First-principles data

At the DD-PBE0 on HSE06 geometries level, the B_Si–Hf_Si complex in α-quartz silicon dioxide [P3221, #154] (charge 0, spin 1/2, about C1 symmetry, nucleus: Si with 4 O at 1.60 to 1.61 Å, 4.26 Å from the atom with the most spin) (remark: the isotropic part lacks core polarization) shows a ²⁹Si Fermi contact term of -1.15 MHz and a ²⁹Si dipolar hyperfine coupling T (A∥ = a_iso + 2T) of -0.21 MHz.
At the r2SCAN-D4/SMD//B3LYP-D4 level, the wet-etch reaction in which liquid water breaks the Si-Si bond of silicon modeled as a Si(SiH3)(OH)2-SiH3 cluster (no extra explicit H2O, [etchant] = 1 M, direct route, no adduct) (remark: this method missed its lab check; the change with temperature is unreliable) shows a log10 of the Eyring rate constant per bond (s⁻¹) in pure water at 80 °C of -7.9 and a log10 of the Eyring rate constant per bond (s⁻¹) in pure water at 160 °C of -4.9.
At the r2SCAN level, rock salt-type AlN:Li,Ta (12.5% Li, 12.5% Ta, relative to all cations) (unstressed, disorder represented by a single Al36Li6Ta6N48 quasirandom cell) (remark: not checked against measurements) shows a lattice parameter a of 4.121 angstrom.
According to HSE06 on r2SCAN+rVV10 geometries, polar orthorhombic (Pca21) ZrO2 with Lu on 6.25% of the cation sites and compensating vacancies on 1.56% of the O sites ((001) film at +2% biaxial strain, one quasi-random Zr30Lu2O63 cell, uniform polarization reversal through the tetragonal structure) (remark: not checked against measurements; the tetragonal structure is no minimum here, so the path may pass by others) has an energy barrier to polarisation reversal, ΔE_b of 33.8 meV per formula unit.